gas-phase reaction Al(N(CH3)2)3 → Al(N(CH3)2) + CH3N(CH3)N(CH3)CH3 | ωB97M-V//PBE0-D3(BJ) (remark: not checked against measurements) | 298 K enthalpy of reaction: 348.7 kJ mol⁻¹
gas-phase reaction Y(MeCp)3 + H2O → Y(MeCp)2(OH) + MeCpH | ωB97M(2)//PBE0-D3(BJ) (remark: not checked against measurements) | molar enthalpy of reaction, Δ_rH_m, at 298 K: 20.4 kJ mol⁻¹
the gas-phase abstraction SiH3N(CH3)2 + NH2 → SiH2N(CH3)2 + NH3 | PBE0-D3(BJ)//ωB97X-D3(BJ) | H(products) − H(reactants) at 298 K: -82.6 kJ mol⁻¹
metathesis reaction IrF6 + SiH(CH3)3 → IrHF5 + SiF(CH3)3 in the gas phase | CCSD(T)//ωB97X-D3(BJ) (remark: not checked against measurements; strong spin-orbit coupling is left out) | H(products) − H(reactants) at 298 K: -175.5 kJ mol⁻¹
gas-phase reaction MoMe6 + H2O → MoMe5(OH) + CH4 | CCSD(T)//PBE0-D3(BJ) (remark: not checked against measurements) | molar enthalpy of reaction, Δ_rH_m, at 298 K: -125.0 kJ mol⁻¹
gas-phase reaction CH2CCCCH2 → CH2CCCCH + H | ωB97M-V//PBE0-D3(BJ) | 298 K enthalpy of reaction: 338.9 kJ mol⁻¹
gas-phase protolysis CoCp(CO)2 + CH3OH → Co(CH3O)(CO)2 + CpH | ωB97M-V//ωB97X-D3(BJ) (remark: this method missed its lab check on transition metals' reaction enthalpies) | H(products) − H(reactants) at 298 K: 132.6 kJ mol⁻¹ | ΔrG(100 °C, 1 bar): 110.8 kJ mol⁻¹ | ΔrG(200 °C, 1 bar): 105.6 kJ mol⁻¹ | ΔrG(300 °C, 1 bar): 100.5 kJ mol⁻¹ | ΔrG(400 °C, 1 bar): 95.5 kJ mol⁻¹
gas-phase abstraction Rh(Me-amd)(CO)2 + H → Rh(CH3NC(CH2)NCH3)(CO)2 + H2, Me-amd: N,N'-dimethylacetamidinate | ωB97M-V//ωB97X-D3(BJ) (remark: this method missed its lab check on transition metals' reaction enthalpies) | H(products) − H(reactants) at 298 K: -26.7 kJ mol⁻¹ | ΔrG(100 °C, 1 bar): -30.2 kJ mol⁻¹ | ΔrG(200 °C, 1 bar): -31.8 kJ mol⁻¹ | ΔrG(300 °C, 1 bar): -33.6 kJ mol⁻¹ | ΔrG(400 °C, 1 bar): -35.5 kJ mol⁻¹
ZrCl4 + CH3 → ZrCl3 + CH3Cl (abstraction, gas phase) | PW6B95-D3(BJ)//ωB97X-D3(BJ) (remark: the same calculation in ωB97M-V missed its lab check on transition metals' reaction enthalpies) | H(products) − H(reactants) at 298 K: 121.2 kJ mol⁻¹
gas-phase reaction cyclo[CH(CH(CH3)2)CH2CH2CH(CH3)CH2CH2] → cyclo[C(CH3)CH2CH2CH(CH(CH3)2)CH2CH] + H2 | RPBE//PBE0-D3(BJ) (remark: not checked against measurements) | 298 K enthalpy of reaction: 73.9 kJ mol⁻¹
the gas-phase reaction Hf(OtBu)4 → Hf(OH)(OtBu)3 + Me2C=CH2 | r2SCAN-D4//PBE0-D3(BJ) (remark: not checked against measurements) | molar enthalpy of reaction, Δ_rH_m, at 298 K: 74.5 kJ mol⁻¹
insertion channel of the gas-phase SiH2 + VOCl3 reaction leading to VO(SiH2Cl)Cl2 | r2SCAN-D4//ωB97X-D3(BJ) (remark: the same calculation in ωB97M-V missed its lab check on transition metals' reaction enthalpies; a species has a lower, rearranged form) | H(products) − H(reactants) at 298 K: -213.2 kJ mol⁻¹
gas-phase insertion TiCpCl3 + SiH2 → Ti(SiH2Cl)CpCl2 | ωB97M-V//ωB97X-D3(BJ) (remark: this method missed its lab check on transition metals' reaction enthalpies) | H(products) − H(reactants) at 298 K: -193.0 kJ mol⁻¹ | ΔrG(100 °C, 1 bar): -129.2 kJ mol⁻¹ | ΔrG(200 °C, 1 bar): -111.3 kJ mol⁻¹ | ΔrG(300 °C, 1 bar): -93.3 kJ mol⁻¹ | ΔrG(400 °C, 1 bar): -75.3 kJ mol⁻¹
gas-phase reaction Ir(CH2CHCHCH2)Cp → IrCp + CH2CHCHCH2 | rev-vdW-DF2//PBE0-D3(BJ) (remark: not checked against measurements) | 298 K enthalpy of reaction: 447.6 kJ mol⁻¹
gas-phase reaction ZnEtCl → ZnHCl + C2H4 | PBE0-D3(BJ) (remark: not checked against measurements) | molar enthalpy of reaction, Δ_rH_m, at 298 K: 120.8 kJ mol⁻¹ | reaction entropy change at 298 K, 1 bar: 133 J/(mol K)
gas-phase reaction Li(NEtMe) → LiH + MeN=CHMe | PBE0-D3(BJ) (remark: not checked against measurements) | molar enthalpy of reaction, Δ_rH_m, at 298 K: 144.4 kJ mol⁻¹ | reaction entropy change at 298 K, 1 bar: 137 J/(mol K)
gas-phase reaction TiCl3(OMe) → TiHCl3 + HCHO | ωB97M-V//PBE0-D3(BJ) (remark: not checked against measurements) | molar enthalpy of reaction, Δ_rH_m, at 298 K: 265.6 kJ mol⁻¹ | Gibbs energy change on reaction at 298 K and 1 bar: 220 kJ mol⁻¹ | Gibbs energy change on reaction at 500 K and 1 bar: 187 kJ mol⁻¹ | Gibbs energy change on reaction at 700 K and 1 bar: 153 kJ mol⁻¹
protonolysis reaction IrF6 + (CH3)3CNH2 → Ir((CH3)3CNH)F5 + HF in the gas phase | r2SCAN-D4//ωB97X-D3(BJ) (remark: the same calculation in ωB97M-V missed its lab check on transition metals' reaction enthalpies; spin-contaminated; strong spin-orbit coupling is left out) | H(products) − H(reactants) at 298 K: -88.3 kJ mol⁻¹
gas-phase reaction Ru(cyclo[CHCHCHCHN])(EtCp) + SiH(NH2)3 → RuH(EtCp) + Si(NH2)3(cyclo[NCHCHCHCH]), second reactant: a molecular model of a hydride on nitride; surface modeled: silicon nitride | PBE0-D3(BJ)//ωB97X-D3(BJ) (remark: not checked against measurements) | H(products) − H(reactants) at 298 K: 188.8 kJ mol⁻¹
gas-phase reaction Al(CH3CH(CH2)CH3)2(MeCp) → Al(CH3CH(CH2)CH3)(CH3CHCH2)(MeCp) + CH3 | ωB97M(2)//PBE0-D3(BJ) (remark: not checked against measurements) | 298 K enthalpy of reaction: 343.8 kJ mol⁻¹
metathesis reaction SnCl4 + AlH(CH3)2 → SnHCl3 + Al(CH3)2Cl in the gas phase | PW6B95-D3(BJ)//ωB97X-D3(BJ) (remark: not checked against measurements) | H(products) − H(reactants) at 298 K: -103.0 kJ mol⁻¹
the gas-phase reaction Al(CH3CH(CH3)O)(CH3)2 + HOSiH2OSiH2OH → Al(OSiH2OSiH2OH)(CH3CH(CH3)O)(CH3) + CH4, second reactant: a molecular model of a pair of neighbouring silanols; surface modeled: silica | PW6B95-D3(BJ)//ωB97X-D3(BJ) (remark: not checked against measurements; the new group bends back onto the metal, which a surface may not allow) | H(products) − H(reactants) at 298 K: -237.2 kJ mol⁻¹
gas-phase reaction RhCl(PF3)2 → RhCl(PF3) + PF3 | PBE0-D3(BJ) (remark: not checked against measurements; spin-orbit coupling is treated only roughly; a ground state's spin is unsure) | 298 K enthalpy of reaction: 198.8 kJ mol⁻¹ | ΔS at 298 K and 1 bar: 187 J/(mol K)
gas-phase reaction Sn(tBu)(NMe2)3 + HF → Sn(tBu)F(NMe2)2 + HNMe2 | PBE0-D3(BJ) (remark: not checked against measurements) | molar enthalpy of reaction, Δ_rH_m, at 298 K: -72.2 kJ mol⁻¹ | reaction entropy change at 298 K, 1 bar: 43 J/(mol K)